A surface Hf atom (bonded to 6 O, and to O of the adsorbate; 1.8 Å below the adsorbate-free surface's top heavy atom) beside the adsorbed product of the step O-SiH2(NHtBu)* + H2O → O-SiH2(OH)* + tBuNH2 (earlier: SiH2(NHtBu)2 binds at O-H and loses NHtBu as tBuNH2) on hydroxylated monoclinic HfO2(-111) surface (2.3 terminal OH/nm², 2.3 bridging OH/nm²) (coverage 0.76 per nm²) was studied in PBEsol ΔSCF on r2SCAN+rVV10 geometries (remark: its lab check passed, but had no case like this; the product may have lower forms; less sure for a transition metal in a compound), where its XPS chemical shift of Hf 4f7/2 from the substrate component equals 0.15 eV.